At the PET-MAD-S 1.6 (machine-learned potential) level, AgZn4 (C2/m) shows a shear modulus (Hill average) of 14.68 GPa, a Young's modulus (Hill average) of 41.62 GPa, a Poisson's ratio (Hill average) of 0.417, a longitudinal speed of sound in a polycrystal of 3.535 km/s, a transverse speed of sound in a polycrystal of 1.332 km/s and an elastic Debye temperature of 183.2 K.